Formula; Space group; System; Theory; Surface energy [J/m2]
HfS3 (101); P21/m; S-terminated, with S and HfS beneath; r2SCAN+rVV10; 0.4
Ca4N2S (001); Cmcm; terminated by half a plane of CaS, with Ca beneath; r2SCAN; 0.9
GaMg2PN4 (010); Pmn21; terminated by 2 Mg, with 2 N beneath; r2SCAN; 1.6
half-Heusler TiNiSn; F-43m; (100) surface, ending in half a plane of Ni over TiSn; r2SCAN; 2.0
TaFeBa2O6 (110); Fm-3m; terminated by half a plane of O, with Ba2FeTaO2 beneath; r2SCAN+U; 1.2
IrRhY (011); Imma; terminated by half a plane of Rh, with Y beneath; r2SCAN; 2.0
ilmenite-type ZnSiO3; R-3; (10-11) surface, ending in O over Si; r2SCAN; 1.1
PrPd2Si2; I4/mmm; (103) surface, ending in Pd over Si; r2SCAN; 1.3
Pt3Si (11-1); C2/m; Pt-terminated, with PtSi beneath; r2SCAN; 1.6
NbS2 (0001); R-3m; S-terminated, with Nb beneath; r2SCAN+rVV10; 0.2
MnSrSeO6 (11-20); P312; O-terminated, with O and O beneath; r2SCAN+U; 1.0
Ir2SrO6 (0001); P-31m; terminated by half a plane of Sr, with 3 O beneath; r2SCAN; 0.9